{"formula": "aluminium nitride", "case": "nearest-neighbor Hf_{Al}–Zn_{Al} pair, charge 0, atom: N with 2 Al at 1.86 Å, 1 Hf at 2.00 Å and 1 Zn at 2.06 Å, 2.0 Å from the defect", "xc": "r2SCAN meta-GGA", "Bader charge of N (ground state) [e]": -2.03, "change in the Bader charge of N (from the perfect crystal) [e]": 0.38}